Computed values

| Compound | Space group | System | Method | Result | lab value |
|---|---|---|---|---|---|
| Hf2SiN4 | #227 | - | r²SCAN | calculated density 9.08 g/cm³; formation energy ΔEcp relative to the most competing phases 257 meV atom⁻¹; atomisation energy per atom 6.64 eV per atom; density of states at the Fermi level 0.11 per eV per atom | - |
| Ga2Mn2S5 | #164 | - | r2SCAN+rVV10 | largest atomic magnetic moment 4.26 Bohr magnetons; magnetic polarization J 0.00 T; energy of the lowest non-ferromagnetic order relative to the ferromagnetic state -61 meV per magnetic atom | - |
| Ag2Cd2GaAsTe6 | Cm | (010) surface | r²SCAN | IP 5.16 eV | - |
| NaBiSe2 | I41/amd | - | r2SCAN+rVV10 | calculated density 6.25 g/cm³; formation energy ΔEcp relative to the most competing phases 33 meV atom⁻¹; atomisation energy per atom 3.10 eV per atom | NaBiSe2 (NaCl type, disordered cations, Fm-3m): density 6.4 g/cm³ (powder, pycnometer) |
| CaPt2O4 | P42/mmc | - | r²SCAN | enthalpy of formation -1.33 eV per atom | - |
| arsenopyrite-type FeAsSe | - | (010) slab, ISPIN = 1 | r²SCAN | γ_surf 1.14 J m-2 | - |
| CoRuSi2 | P21 | - | r²SCAN | bulk modulus K 221 GPa | - |
| Os4TiMgSc4 | #83 | gap: HSE06, wavelength: 365, period: 100, width: 30, height: 150 | Meep, on PBEsol | WGP extinction ratio at 365 nm 38.6 dB; TM transmittance of the wire-grid polarizer at 365 nm 65 % | - |
| Cs3As4OCl6F7 | #1 | - | HSE06, of the electrons alone, at long wavelengths | birefringence Δn 0.215; refractive index (RI) 1.505 | - |
| RhRu3Nb4Li3Ge4 | #215 | - | HSE | calculated minimum vertical gap between the valence and conduction bands 1.90 eV; calculated density 8.28 g/cm³ | - |
| Sc2SbSe | #166 | spin-orbit: if heavy | the Boltzmann equation for a metal (r2SCAN, scaled by Ziman's formula, with PBEsol's spin-orbit correction) | phonon-limited electrical resistivity at 77 K from the Ziman formula 4.69 μΩ cm | - |
| Ag2Ti5C3 | #166 | - | GGA-PBEsol | electrical resistivity of a square nanowire 8 nm wide at 300 K 49.2 μΩ cm | - |